DFT results

According to detailed balance with unit sticking on rev-vdW-DF2, Mo(CO)6(ads) on Mo(110) (remark: this method missed its lab check on binding energies) has a desorption rate constant at 200 °C, log10(k/s⁻¹) of -30.9, a desorption rate constant at 300 °C, log10(k/s⁻¹) of -22.1 and a desorption rate constant at 400 °C, log10(k/s⁻¹) of -16.0.